Calculated properties

[r2SCAN meta-GGA] ZrSHBr, neutral sulfur on the bromine site (SBr) in a sheet, relative to the pure elements, supercell of 48 atoms: formation energy = 1.26 eV
[vdW-DF-C09] Ta5WAs6 (space group #38) (remark: doubtful: it includes the strain energy of another functional's geometry): formation energy = -0.34 eV/atom
[SCAN] Ti2Pt9Ge (space group #123), neutral platinum vacancy (VPt) (site 1 of 4), relative to the pure elements, supercell of 24 atoms (remark: doubtful: it includes the strain energy of another functional's geometry): formation energy = 0.77 eV
[PET-OMat-S+D3(BJ) (machine-learned potential)] Ce2N2Se (space group P-3m1): formation energy = -1.76 eV/atom
[r2SCAN+SOC] YAgAl (space group #189): calculated band gap = 0.00 eV
[r2SCAN+rVV10+SOC] Pd2AgCu3 (space group #123), (101) slab, 8.5 Å thick: work function = 4.54 eV
[HSE06 hybrid DFT] CaPdPtGe2 (space group #119), neutral germanium vacancy (VGe), 25 atoms/cell: density of states within about 0.4 eV of the Fermi level = 0.335 states/eV per atom
[DFT (PBEsol)] Nb4Rh (space group R-3m), neutral C interstitial, 35-atom cell, Nb-rich: formation energy = 0.11 eV
[MACE-MPA-0 (machine-learned potential)] Cu2SiTe3 (space group #9), (010) slab, 18.7 Å thick: surface energy = 0.29 J/m2
[HSEsol] Ta3Mo4Cr (space group #123), (110) slab, 4.5 Å thick: work function = 4.67 eV
[HSE06 hybrid DFT] RbKH2I4 (space group I422): shear modulus (Hill average) = 4.31 GPa, Young's modulus (Hill average) = 11.07 GPa, energy of mixing from KHI2 and RbHI2 in the I4/mcm structure = 1.875 meV/atom, Poisson's ratio (Hill average) = 0.285, longitudinal speed of sound in a polycrystal = 2.032 km/s, transverse speed of sound in a polycrystal = 1.113 km/s
[DFT (PBEsol)] tetragonal TaNi3, (100) slab, 3.6 Å thick: density of states within about 0.2 eV of the Fermi level = 1.377 states/eV per atom
[PBEsol+D3(BJ)] Mg3Zn4O7 (space group #44), neutral zinc vacancy (VZn) (site 1 of 2), 28 atoms/cell: net spin moment of the cell = 2 μB, largest spin moment on one atom = 0.428 μB
[DFT (PBEsol)] Ti5MoC4Si2 (space group #156): density of states within about 0.4 eV of the Fermi level = 0.315 states/eV per atom
[OFR2] HfMoPt4Si6 (space group Pm): density of states within about 0.4 eV of the Fermi level = 0.280 states/eV per atom
[SevenNet-0 (machine-learned potential)] Ta5S8, Mo substituting for Ta (site 1 of 3) in a sheet, 1 in 10: substitution energy = 0.39 eV
[BEEF-vdW] SrSc2FeO6 (space group R-3), Ru substituting for Fe, 1 in 4: density of states within about 0.4 eV of the Fermi level = 0.547 states/eV per atom, spin polarisation near the Fermi level = -17.21 %, net spin moment of the cell = 8.321 μB, largest spin moment on one atom = 2.457 μB
[r2SCAN meta-GGA] Na2LiRh3S6 (space group #148): hole mass (harmonic mean over directions) = 1.362 m_e, shear modulus (Hill average) = 40.53 GPa, Young's modulus (Hill average) = 103.1 GPa, energy of mixing from LiRhS2 and NaRhS2 in the P-3m1 structure = 11.74 meV/atom, Poisson's ratio (Hill average) = 0.272, longitudinal speed of sound in a polycrystal = 5.386 km/s
[r2SCAN+D3(BJ)] Bi2Sb2S3 (space group #166): lattice constant a = 4.105 Å, lattice constant c = 39.74 Å
[HSE06 hybrid DFT] TaRh6Pt5 (space group #65), platinum-site silver (AgPt) (site 2 of 3), 1/15 substitution (remark: doubtful: it includes the strain energy of another functional's geometry): substitution energy = 1.57 eV
[HSE06 hybrid DFT] La2Fe2P2N (space group C2/m), (110) surface, 3.5 Å film: density of states within about 0.2 eV of the Fermi level = 0.318 states/eV per atom
[HISS] Ag2SnTe3 (space group #43), (010) slab, 20.3 Å thick: electron affinity = 4.75 eV
[DFT (PBEsol)] HfZr3N2 (space group #164), neutral zirconium self-interstitial (Zr_i), 36 atoms/cell: density of states within about 0.4 eV of the Fermi level = 0.687 states/eV per atom
[vdW-DF2] 3R-MoS2 (space group R3m), Y substituting for Mo, 1 in 12 (remark: doubtful: it includes the strain energy of another functional's geometry): substitution energy = -0.40 eV
[PBEsol+D3(BJ)] HgZn4SeTe4 (space group #8): calculated band gap = 0.36 eV
[DFT (PBEsol)] Ga4NP3 (space group #8): calculated widest gap near the Fermi level = 0.483 eV, calculated gap between filled and empty levels = 0.483 eV
[DFT (PBEsol)] CdIrSn2 (space group Cmcm): volume = 20.5 Å³/atom
[r2SCAN+SOC] RhPtCu2 (space group #160), (11-20) slab, 8.0 Å thick: work function = 4.69 eV
[DFT (PBEsol)] Ta2WGe3Si3 (space group #5), (001) slab, 13.2 Å thick: density of states within about 0.2 eV of the Fermi level = 0.573 states/eV per atom
[r2SCAN meta-GGA] ScNiAl4 (space group #11), (110) slab, 11.4 Å thick: surface energy = 1.71 J/m2
[DFT-LDA] TaPd (space group #129), (110) slab, 11.6 Å thick (remark: doubtful: it includes the strain energy of another functional's geometry): surface energy = 2.43 J/m2
[HSE06 hybrid DFT] Ir2PdGa3 (space group P4/mmm): density of states within about 0.2 eV of the Fermi level = 0.175 states/eV per atom